DFT results

formula; symmetry; system; theory; r²SCAN ΔE_ads(O) [eV]; r²SCAN ΔE_ads(C) [eV]; r2SCAN adsorption energy of C relative to that of O [eV]
Ga2FeMn(111) slab; P4/mmm, #123; -; r2SCAN; -0.30; 3.42; 3.72
VW4Mo4; Fmmm; (001) surface; r2SCAN; -1.75; 1.34; 3.089